{"formula": "orthorhombic VRuIr2O8", "sg": "Immm, no. 71", "xc": "DFT (PBEsol)", "remark": "doubtful", "bulk elastic modulus [GPa]": 285}
{"formula": "HfVI6", "sg": "C2/m", "xc": "r²SCAN+D3(BJ)", "unit cell dimension a [Å]": 7.214, "unit-cell parameter b [Å]": 12.50, "unit-cell edge length c [Å]": 6.706, "calculated density [g/cm^3]": 5.443, "⟨d_NN⟩ [Å]": 2.829, "β angle of the conventional unit cell [deg]": 90.00}
{"formula": "monoclinic HfMnFe6Al4", "sg": "C2/m, no. 12", "xc": "rMS-RPBEl", "DOS near E_F (about ±0.4 eV) [states/eV per atom]": 0.820, "near-E_F spin polarization [%]": -33.59, "highest spin magnetic moment among all atomic sites [Bohr magnetons]": 2.528}
{"formula": "tetragonal Ca2AgAu4Sb3", "sg": "P-4m2, no. 115", "xc": "r²SCAN+SOC", "DOS near E_F (about ±0.2 eV) [states/eV per atom]": 0.293}
{"formula": "orthorhombic MgGeF4", "sg": "Amm2, no. 38", "xc": "DFT (PBEsol)", "conduction-band effective mass [m_e]": 0.49}
{"formula": "rhombohedral GeSnO3", "sg": "R-3, no. 148", "xc": "DFT (PBEsol)", "remark": "without LO-TO splitting", "highest-frequency Γ mode without LO–TO splitting [cm^-1]": 600}
{"formula": "Cd2Hg2ZnS5", "sg": "R3m", "xc": "DFT (PBEsol)", "formation energy per atom [eV per atom]": -0.48}
{"formula": "hexagonal Zr4InO2S", "sg": "P-6m2, no. 187", "xc": "DFT (PBEsol)", "DOS near E_F (about ±0.2 eV) [states/eV per atom]": 0.603, "arithmetic mean of the Voigt and Reuss shear moduli [GPa]": 76.53, "VRH-averaged elastic modulus E [GPa]": 197.9, "second-order elastic constant C11 [GPa]": 240.6, "second-order elastic constant C12 [GPa]": 95.37, "second-order elastic constant C13 [GPa]": 130.7}